At the r2SCAN level, oxygen in an interstitial position (O_i) in titanium disilicide (No. 63) shows a defect relaxation volume (216-site supercell) of 11.1 Å³.

According to DD-r2SCAN, vanadium (V, which isn't a vacancy) on Mg's site in MgO (Fm-3m) (in its lowest form at each charge) (remark: not checked against measurements) has a defect relaxation volume in charge state +1 at EF = E_VBM of 0.6 Å³ and a V_rel (q = +1, EF = CBM) of 11.0 Å³.

According to HSE06, a single vacancy neighboring substitutional beryllium (V_C–Be_C) in carbon (No. 227) (lowest-energy configuration for each charge state) has a V_rel (q = 0) of 0.2 Å³, a dE_f/dε for biaxial strain in the (001) plane, tension positive, q = 0 of -9 meV/%, a lowest slope of formation energy vs. tensile strain among defect orientations, uniaxial stress along [110], charge 0 of -91 meV/% and a rate of change of the formation energy with uniaxial-stress tensile strain along [110], q = 0, highest value over orientations of 82 meV/%.

According to r2SCAN, tantalum replacing hafnium neighboring strontium replacing hafnium (Ta_Hf–Sr_Hf) in hafnium zirconate (No. 7) (atomically ordered alloy, global-minimum geometry for each charge state q) (remark: not checked against measurements) has a defect relaxation volume in charge state -1 at EF = E_VBM of 11.0 Å³, a V_rel (q = -1, EF = CBM) of 8.9 Å³, a dE_f/dε_∥ ((001) biaxial strain, tension positive, charge state -1, EF = E_VBM) of -187 meV/% and a strain derivative of the defect formation energy under uniaxial tension along [100], charge state -1, Fermi level at the VBM of -35 meV/%.

According to HSE06, zinc replacing gallium neighboring cadmium replacing gallium (Zn_Ga–Cd_Ga) in wurtzite gallium mononitride (No. 186) (lowest-energy configuration for each charge state) (remark: the pair may not be bound; not checked against measurements) has a defect relaxation volume in charge state -2 at EF = E_VBM of 11.2 Å³, a V_rel (q = -2, EF = CBM) of -1.0 Å³, a dE_f/dε_∥ ((001) biaxial strain, tension positive, charge state -2, EF = E_VBM) of -174 meV/%, a lowest slope of formation energy vs. tensile strain among defect orientations, uniaxial stress along [100], charge -2, Fermi level at the valence band maximum of -60 meV/% and a maximum strain derivative of the defect formation energy over orientations, uniaxial tension along [100], charge state -2, Fermi level at the VBM of -57 meV/%.

According to RPBE, a single vacancy neighboring substitutional aluminum (V_Ag–Al_Ag) in face-centered cubic metallic silver (ground-state configuration along the migration path) (remark: a rival form or path lies close; the same calculation in PBEsol missed its lab check) has a relaxation volume of -8.5 Å³.

At the DD-r2SCAN level, Ag on Zn's site next to N on O's site in wurtzite ZnO (P63mc) (in its lowest form at each charge) (remark: not checked against measurements) shows a defect relaxation volume in charge state +2 at EF = E_VBM of 23.5 Å³, a V_rel (q = +2, EF = CBM) of 28.5 Å³, a dE_f/dε_∥ ((001) biaxial strain, tension positive, charge state +2, EF = E_VBM) of -303 meV/%, a lowest slope of formation energy vs. tensile strain among defect orientations, uniaxial stress along [100], charge +2, Fermi level at the valence band maximum of -91 meV/% and a maximum strain derivative of the defect formation energy over orientations, uniaxial tension along [100], charge state +2, Fermi level at the VBM of -67 meV/%.

According to r2SCAN, Hf on In's site next to interstitial O in bixbyite In2O3 (Ia-3) (in its lowest form at each charge) (remark: not checked against measurements) has a defect relaxation volume in charge state -1 at EF = E_VBM of 6.0 Å³, a V_rel (q = -1, EF = CBM) of 0.6 Å³, a minimum dE_f/dε over defect orientations for biaxial tensile strain in the (001) plane, q = -1, EF at the VBM of -70 meV/%, a largest (most positive) strain derivative of the formation energy among defect orientations, (001) biaxial tension, charge state -1, Fermi level at the valence band maximum of -58 meV/%, a lowest slope of formation energy vs. tensile strain among defect orientations, uniaxial stress along [110], charge -1, Fermi level at the valence band maximum of -47 meV/% and a maximum strain derivative of the defect formation energy over orientations, uniaxial tension along [110], charge state -1, Fermi level at the VBM of 6 meV/%.

At the r2SCAN level, sulfur trapped by the nitrogen vacancy in tantalum(III) nitride (No. 189) (S with 5 Ta and 2 N neighbors) (remark: rough, from a coarse k-mesh) shows a relaxation volume of 10.8 Å³.

According to r2SCAN, phosphorus replacing silicon neighboring chlorine replacing carbon (P_Si–Cl_C) in 4H-carborundum (lowest-energy configuration for each charge state) (remark: not checked against measurements) has a defect relaxation volume in charge state +1 at EF = E_VBM of 11.6 Å³, a V_rel (q = +1, EF = CBM) of 12.0 Å³, a dE_f/dε_∥ ((001) biaxial strain, tension positive, charge state +1, EF = E_VBM) of -266 meV/%, a lowest slope of formation energy vs. tensile strain among defect orientations, uniaxial stress along [100], charge +1, Fermi level at the valence band maximum of -114 meV/% and a maximum strain derivative of the defect formation energy over orientations, uniaxial tension along [100], charge state +1, Fermi level at the VBM of -91 meV/%.

According to r2SCAN, Al on Zn's site next to interstitial H in zinc-blende ZnS (F-43m) (in its lowest form at each charge) (remark: not checked against measurements) has a V_rel (q = 0) of 1.8 Å³, a dE_f/dε for biaxial strain in the (001) plane, tension positive, q = 0 of -7 meV/%, a lowest slope of formation energy vs. tensile strain among defect orientations, uniaxial stress along [110], charge 0 of -15 meV/% and a rate of change of the formation energy with uniaxial-stress tensile strain along [110], q = 0, highest value over orientations of 8 meV/%.

According to r2SCAN, helium in an interstitial position (He_i) in trinickel silicide (No. 221) (most favorable position, He surrounded by 3 Ni and 1 Si atoms) (remark: rough, from a coarse k-mesh) has a relaxation volume of 9.3 Å³.

At the DD-r2SCAN level, Y on Zr's site next to Y on Zr's site in monoclinic ZrO2 (P21/c) (in its lowest form at each charge) (remark: not checked against measurements) shows a V_rel (q = 0) of 12.7 Å³, a dE_f/dε for biaxial strain in the (001) plane, tension positive, q = 0 of -268 meV/% and a slope of defect formation energy vs. axial tensile strain, uniaxial stress in the [100] direction, q = 0 of -119 meV/%.

At the r2SCAN level, copper replacing cadmium (Cu_Cd) in zinc-blende cadmium(II) telluride (lowest-energy configuration for each charge state) (remark: not checked against measurements) shows a V_rel (q = 0) of -23.3 Å³, a (dE_f/dε_∥)_min over orientations, (001) biaxial strain, tension positive, q = 0 of 2 meV/%, a (dE_f/dε_∥)_max over orientations, (001) biaxial strain, tension positive, q = 0 of 57 meV/%, a lowest slope of formation energy vs. tensile strain among defect orientations, uniaxial stress along [110], charge 0 of 1 meV/% and a rate of change of the formation energy with uniaxial-stress tensile strain along [110], q = 0, highest value over orientations of 29 meV/%.

At the HSE06 level, osmium replacing gallium (Os_Ga) in zinc-blende gallium monoarsenide (No. 216) (lowest-energy configuration for each charge state) (remark: the spin is unsure) shows a defect relaxation volume in charge state -1 at EF = E_VBM of -1.5 Å³, a V_rel (q = -1, EF = CBM) of -20.2 Å³, a dE_f/dε_∥ ((001) biaxial strain, tension positive, charge state -1, EF = E_VBM) of 8 meV/%, a lowest slope of formation energy vs. tensile strain among defect orientations, uniaxial stress along [110], charge -1, Fermi level at the valence band maximum of -16 meV/% and a maximum strain derivative of the defect formation energy over orientations, uniaxial tension along [110], charge state -1, Fermi level at the VBM of 23 meV/%.

At the HSE06 level, Si on Al's site next to Y on Al's site in wurtzite AlN (P63mc) (in its lowest form at each charge) (remark: not checked against measurements) shows a V_rel (q = 0) of 10.6 Å³, a dE_f/dε for biaxial strain in the (001) plane, tension positive, q = 0 of -224 meV/%, a lowest slope of formation energy vs. tensile strain among defect orientations, uniaxial stress along [100], charge 0 of -98 meV/% and a rate of change of the formation energy with uniaxial-stress tensile strain along [100], q = 0, highest value over orientations of -51 meV/%.

According to DD-r2SCAN, S on O's site next to Sc on Hf's site in monoclinic HfO2 (P21/c) (in its lowest form at each charge) (remark: not checked against measurements) has a defect relaxation volume in charge state +1 at EF = E_VBM of 5.5 Å³, a V_rel (q = +1, EF = CBM) of 6.7 Å³, a dE_f/dε_∥ ((001) biaxial strain, tension positive, charge state +1, EF = E_VBM) of -207 meV/% and a strain derivative of the defect formation energy under uniaxial tension along [100], charge state +1, Fermi level at the VBM of -39 meV/%.

At the DD-r2SCAN level, Al on Si's site next to C on Si's site in β-Si3N4 (P63/m) (in its lowest form at each charge) (remark: the pair may not be bound; not checked against measurements) shows a defect relaxation volume in charge state -2 at EF = E_VBM of 1.4 Å³ and a V_rel (q = -2, EF = CBM) of -3.1 Å³.

According to HSE06, magnesium replacing boron neighboring carbon replacing boron (Mg_B–C_B) in boron nitride (No. 216) (lowest-energy configuration for each charge state) (remark: not checked against measurements) has a defect relaxation volume in charge state -2 at EF = E_VBM of 13.9 Å³, a V_rel (q = -2, EF = CBM) of 12.8 Å³, a minimum dE_f/dε over defect orientations for biaxial tensile strain in the (001) plane, q = -2, EF at the VBM of -594 meV/%, a largest (most positive) strain derivative of the formation energy among defect orientations, (001) biaxial tension, charge state -2, Fermi level at the valence band maximum of -505 meV/%, a lowest slope of formation energy vs. tensile strain among defect orientations, uniaxial stress along [110], charge -2, Fermi level at the valence band maximum of -368 meV/% and a maximum strain derivative of the defect formation energy over orientations, uniaxial tension along [110], charge state -2, Fermi level at the VBM of -157 meV/%.

According to r2SCAN, F on O's site next to N on O's site in rhombohedral LaAlO3 (R-3c) (in its lowest form at each charge) (remark: rough, as the host's stress is far from linear; not checked against measurements) has a defect relaxation volume in charge state +1 at EF = E_VBM of 3.4 Å³ and a V_rel (q = +1, EF = CBM) of 2.4 Å³.

At the r2SCAN level, iodine in an interstitial position (I_i) in titanium(IV) carbide (No. 225) (lowest-energy site, I kicks out C and occupies its site, I coordinated by 6 Ti and 13 C, host C displaced off-lattice) (remark: rough, from a coarse k-mesh) shows a relaxation volume of 29.6 Å³.

At the DD-r2SCAN level, an oxygen interstitial neighboring sulfur replacing oxygen (O_i–S_O) in alpha-quartz silicon(IV) oxide (No. 154) (lowest-energy configuration for each charge state) (remark: not checked against measurements) shows a defect relaxation volume in charge state -2 at EF = E_VBM of 59.5 Å³, a V_rel (q = -2, EF = CBM) of 18.2 Å³, a dE_f/dε_∥ ((001) biaxial strain, tension positive, charge state -2, EF = E_VBM) of -261 meV/%, a lowest slope of formation energy vs. tensile strain among defect orientations, uniaxial stress along [100], charge -2, Fermi level at the valence band maximum of -143 meV/% and a maximum strain derivative of the defect formation energy over orientations, uniaxial tension along [100], charge state -2, Fermi level at the VBM of -57 meV/%.

According to HSE06, vanadium replacing gallium in zinc-blende gallium monophosphide (No. 216) (lowest-energy configuration for each charge state) (remark: not checked against measurements) has a V_rel (q = 0) of 2.2 Å³, a dE_f/dε for biaxial strain in the (001) plane, tension positive, q = 0 of -14 meV/% and a slope of defect formation energy vs. axial tensile strain, uniaxial stress in the [110] direction, q = 0 of -7 meV/%.

According to HSE06, zinc replacing tin neighboring niobium replacing tin (Zn_Sn–Nb_Sn) in tetragonal rutile tin(IV) oxide (lowest-energy configuration for each charge state) (remark: not checked against measurements) has a defect relaxation volume in charge state +1 at EF = E_VBM of 1.3 Å³ and a V_rel (q = +1, EF = CBM) of 10.1 Å³.